First-principles data

vdW-DF2 predicts that Ga substituting for Zn in PdZnF6 (space group R-3) (1 in 4) has a M_tot per cell of 1 Bohr magnetons and a largest on-site spin moment of 0.210 Bohr magnetons.

r²SCAN predicts that monoclinic In4GaP2Sb3 (space group C2, #5) has a volume of 29.9 A^3/atom.

r2SCAN+rVV10 predicts that the point defect Mg_Fe in Heusler FeCo2Ge (1 in 8) has a substitution energy of 0.25 eV.

PET-OMat-S (machine-learned potential) gives hexagonal HfPdBi (space group P-62m, #189) a formation energy per atom of -0.19 eV per atom.

MS1 predicts that the point defect Be_Mg (site 1 of 2) in tetragonal Mg3Cd3Zn2S8 (space group P-4, #81) (1 in 6) (remark: doubtful: it includes the strain energy of another functional's geometry) has a substitution energy of 1.11 eV.

r²SCAN predicts that the (010) surface of AgCu5 (space group Amm2) (7.9 Å film) has a DOS near EF (about ±0.2 eV) of 0.335 states/eV per atom.

r²SCAN predicts that Ag substituting for Pd (site 2 of 2) in Ca2Pd (space group P31m) (1 in 9) has a substitution energy of 0.84 eV.

PBEsol predicts that the point defect V_Al^{0} (site 2 of 3) in tetragonal Rh4PtAl5 (space group P4/mmm, #123) (40-atom cell, from the pure elements) has a defect formation energy of 2.07 eV.

HSE06 gives the point defect Cr_Ta in M'-type gadolinium tantalate (1 in 4) (remark: doubtful: it includes the strain energy of another functional's geometry) a substitution energy of 5.79 eV.

PBEsol gives the point defect O_F in tetragonal RaFAt (space group P4/nmm, #129) (1 in 8) (remark: doubtful: the moment doesn't fit the electron count, so bands are partly filled on this k-mesh) a M_tot per cell of 0.557 Bohr magnetons and a largest on-site spin moment of 0.202 Bohr magnetons.

LDA predicts that the (11-20) surface of HgZn3STe3 (space group P3m1) (10.6 Å film) has an ionisation energy of 5.26 eV.

LDA gives a sheet of monoclinic CaTlBr3 (space group P2_1/m, #11) (1 layer) an electron effective mass of 1.24 m_0.

r²SCAN gives the point defect Y_Sn in orthorhombic calcium orthostannate (Ca2SnO4) (space group Pbam, #55) (1 in 4) a substitution energy of -2.21 eV.

r²SCAN predicts that the (110) surface of V8Mo3 (space group C2/m) (7.9 Å film) has a work function φ of 4.07 eV.

r2SCAN+SOC predicts that tetragonal La2ScPd4Si3 (space group P-4m2, #115) has a DOS near EF (about ±0.4 eV) of 0.603 states/eV per atom.

r²SCAN predicts that the point defect V_Rh^{0} (site 1 of 5) in tetragonal Rh14CuAl (space group P4/mmm, #123) (32-atom cell) has a DOS near EF (about ±0.4 eV) of 1.234 states/eV per atom.